Calculated properties

Calculations on Ga1 Si2 Y1 (P4/mmm) with r2SCAN meta-GGA (remark: doubtful) yield an average Fermi velocity of 7.948 10⁵ m/s.
Calculations on Mg1 Zr3 (I4/mmm) ((001) biaxial strain, ε = +1.5%) with r2SCAN meta-GGA (remark: doubtful) yield an average Fermi velocity of 2.333 10⁵ m/s.